We ran transition-state theory on r2SCAN+rVV10 on the reaction O-H* + HfCl4 → O-HfCl3* + HCl at a full inhibitor layer of methanesulfonic acid (bound by MeSO3H + OH* → CH3SO3* + H2O; 4.2 per nm²) on a-HfO₂ with an OH site density of 6.7 sites/nm² (1.19 nm² slab cell, gas phase at 10 Pa) (remark: not checked against measurements; from a constrained structure, not a true saddle; one patch of a glass that a learned potential made; the products lie above the transition state; with estimated vibrations) and found that its log10 of the prefactor of the reaction from the adsorbed state in s⁻¹ (250 °C) is 13.1.

We ran r2SCAN on a substitutional zinc impurity at the gallium site neighboring a gallium monovacancy in β-Ga₂O₃ (C2/m, no. 12) (ground-state configuration along the migration path) (remark: the pair may not be bound; a rival form or path lies close; an unsure charge correction; not checked against measurements) and found that its relaxation volume (charge -4, Fermi level at the valence band top) is 8.9 Å³ and its relaxation volume (charge -4, Fermi level at the conduction band bottom) is -20.0 Å³.